Calculated properties

With r²SCAN+rVV10, we obtain for B0.301C0.699:H glass (7 at.% H, 3.063 g/cm3) (remark: a learned potential made the glass; the glass is under strong stress) a harmonic specific heat at 500 K of 1.35 J/g·K and a harmonic specific heat at 600 K of 1.55 J/g·K.

Calculations on silicon zinc oxide glass (Zn/(Si+Zn) = 0.18) with r²SCAN+rVV10 (remark: a learned potential made the glass) yield an average Born dynamical charge of oxygen of -1.63 e, an average Born dynamical charge of silicon of 3.23 e and an average Born dynamical charge of zinc of 1.92 e.